Calculated properties

formula & symmetry & case & theory & remark & result & measured \\
\hline
WAsI & P-6m2 & at 1 GPa & DFT-LDA & - & density of states at the Fermi level 0.763 states/eV per atom & - \\
hexagonal ZrC & P6_3/mmc, #194 & external pressure of 5 GPa & r2SCAN meta-GGA & - & density of states at the Fermi level 0.147 states/eV per atom; ⟨vF⟩ 6.895 10⁵ m/s & - \\
tetragonal Ti2Fe4SnC & P4/mmm, #123 & -3.6% isotropic strain within the (100) plane & DFT-LDA & - & density of states at the Fermi level 0.147 states/eV per atom; strain-induced change in total energy 38.78 meV per atom; ⟨σ∥⟩ (tension positive) -17.01 GPa & - \\
Pb2HfRuO6 & P4mm & - & GGA-PBE & - & density of states at the Fermi level 0.305 states/eV per atom & - \\
monoclinic ordered Hf0.5Ti0.5Ge & P2_1/m, #11 & - & GGA-PBEsol & - & density of states at the Fermi level 0.193 states/eV per atom & - \\
cubic Pb2HfTaO6 & Fm-3m, #225 & - & GGA-PBEsol & - & density of states at the Fermi level 0.447 states/eV per atom & - \\
Ag & Fm-3m & - & rVV10 & - & density of states at the Fermi level 0.282 states/eV per atom; ⟨vF⟩ 13.86 10⁵ m/s; Hill shear modulus 26.51 GPa; modulus of elasticity (Hill average) 72.63 GPa; C11 111.6 GPa; C12 83.63 GPa & shear modulus 27 GPa (isotropic), Young's modulus 82.7 GPa (293 K, isotropic aggregate), C11 124 GPa (A1, single crystal, 298 K, adiabatic), C12 93 GPa (cubic, single crystal, 298 K, adiabatic) \\
PdNiSn2 & Pmn21 & - & DFT-LDA & - & density of states at the Fermi level 0.260 states/eV per atom & - \\
tetragonal RuCoIrSi6 & I4mm, #107 & - & GGA-PBEsol & - & density of states at the Fermi level 0.434 states/eV per atom & - \\
cubic HfTa2 & Fd-3m, #227 & - & revPBE & doubtful & density of states at the Fermi level 2.470 states/eV per atom & - \\
NaCl-type GaAs & - & - & PBE+D3 & - & density of states at the Fermi level 0.586 states/eV per atom; ⟨vF⟩ 9.121 10⁵ m/s; E − EZB 308.7 meV per atom & - \\
C54 TiSi2 & Fddd, #70 & - & GGA-PBE & - & density of states at the Fermi level 0.386 states/eV per atom & - \\
hexagonal Ta3Pt3Ge2Si & P-6, #174 & - & r2SCAN meta-GGA & - & density of states at the Fermi level 0.548 states/eV per atom & - \\
trigonal CSi3 & P3m1, #156 & - & DFT-LDA & - & density of states at the Fermi level 0.246 states/eV per atom; ⟨vF⟩ 5.405 10⁵ m/s & - \\
Mg6BSi2 & P-62m & - & GGA-PBE & - & density of states at the Fermi level 0.206 states/eV per atom; Hill shear modulus 41.65 GPa; modulus of elasticity (Hill average) 102.2 GPa; C11 130.4 GPa; C12 28.62 GPa; C13 37.58 GPa & - \\
ZrMoP & P-62m & - & GGA-PBEsol & - & density of states at the Fermi level 0.438 states/eV per atom & - \\
C15 TiCo2 & Fd-3m & - & GGA-PBEsol & - & density of states at the Fermi level 1.457 states/eV per atom & - \\
delta-NbN & - & - & r2SCAN meta-GGA & doubtful & density of states at the Fermi level 0.469 states/eV per atom; ⟨vF⟩ 8.365 10⁵ m/s & - \\
NbGe2 & I4/mmm & started as MoSi2 type & GGA-PBEsol & - & density of states at the Fermi level 0.311 states/eV per atom; ⟨vF⟩ 7.115 10⁵ m/s & - \\
α-Ta2C & - & - & r2SCAN meta-GGA & - & density of states at the Fermi level 0.225 states/eV per atom; ⟨vF⟩ 4.781 10⁵ m/s & - \\
hexagonal YVSe4 & P-6m2, #187 & - & optB88-vdW & doubtful & density of states at the Fermi level 0.810 states/eV per atom & - \\
tetragonal BiVO4 & P-4m2, #115 & external pressure of 20 GPa & WC & - & density of states at the Fermi level 0.746 states/eV per atom & - \\
orthorhombic ordered Zr0.5Hf0.5Cu & Pmma, #51 & - & GGA-PBE & - & density of states at the Fermi level 0.901 states/eV per atom & - \\
hexagonal Zn2SbI & P-6m2, #187 & external pressure of 0.5 GPa & GGA-PBE & - & density of states at the Fermi level 0.301 states/eV per atom; ⟨vF⟩ 6.410 10⁵ m/s & - \\